DFT results

crystal; symmetry; system; functional; remark; result
rhombohedral MoV2NbS6; R3; +1.5% (0001) biaxial strain; PBE; -; "N(E) within ~0.2 eV of EF 0.614 states/eV per atom; spin polarization near the Fermi level 18.64 %; highest spin moment of any atom 0.935 μ_B"
beta-titanium; -; -; PBE+SOC; -; "N(E) within ~0.2 eV of EF 2.301 states/eV per atom; Fermi velocity averaged over the Fermi surface 2.964 10⁵ m/s"
orthorhombic AlBNAs; Pmm2; at a pressure of 12 GPa; LDA; -; "N(E) within ~0.2 eV of EF 0.176 states/eV per atom; Fermi velocity averaged over the Fermi surface 8.658 10⁵ m/s"
monoclinic WHfN; Cm; using the TiWN cell parameters; SCAN; -; N(E) within ~0.2 eV of EF 0.262 states/eV per atom
orthorhombic BiAlAg6; Pmm2; -; revPBE; -; N(E) within ~0.2 eV of EF 0.283 states/eV per atom
tetragonal Ni6PdMn; P4/mmm; -; r2SCAN; -; "N(E) within ~0.2 eV of EF 0.932 states/eV per atom; spin polarization near the Fermi level -68.75 %; highest spin moment of any atom 3.667 μ_B"
tetragonal Ga4Na; I4/mmm; -3.6% biaxial strain in (001), no Poisson relaxation; r2SCAN; -; "N(E) within ~0.2 eV of EF 0.162 states/eV per atom; elastic strain energy 22.72 meV atom⁻¹; mean in-plane stress σ∥ (positive = tensile) -5.330 GPa"
cubic LaC6; Pm-3m; using the LaB6 cell parameters; r2SCAN; doubtful; N(E) within ~0.2 eV of EF 0.363 states/eV per atom
fluorite-type lutetium dihydride; Fm-3m; -; LDA; -; "N(E) within ~0.2 eV of EF 0.191 states/eV per atom; Fermi velocity averaged over the Fermi surface 7.142 10⁵ m/s; VRH shear modulus G 65.82 GPa; modulus of elasticity (Hill average) 163.3 GPa; elastic tensor component C11 165.6 GPa; elastic tensor component C12 74.69 GPa"
B2 RuTa; -; -; LDA+SOC; -; "N(E) within ~0.2 eV of EF 1.581 states/eV per atom; Fermi velocity averaged over the Fermi surface 3.291 10⁵ m/s"
monoclinic NbHfSe4; P2/m; -; AM05; -; N(E) within ~0.2 eV of EF 0.434 states/eV per atom
hexagonal SnGaNi6; P-6m2; +2.4% (0001) biaxial strain; PBE; doubtful; N(E) within ~0.2 eV of EF 0.795 states/eV per atom
orthorhombic WHfCN; Pmn21; -; LDA; -; N(E) within ~0.2 eV of EF 0.644 states/eV per atom
trigonal Cd3Se2Te; P-3m1; -; PBEsol; -; N(E) within ~0.2 eV of EF 0.248 states/eV per atom
orthorhombic Sn2GeSi2; Imm2; uniaxially strained by +2.4% along [100]; PBEsol; -; "N(E) within ~0.2 eV of EF 0.078 states/eV per atom; elastic strain energy 3.658 meV atom⁻¹; σ (uniaxial, tension positive) 1.943 GPa"
orthorhombic Ni5CoFeMn; Pmm2; -; PBE; -; "N(E) within ~0.2 eV of EF 0.760 states/eV per atom; spin polarization near the Fermi level -13.68 %; highest spin moment of any atom 3.059 μ_B"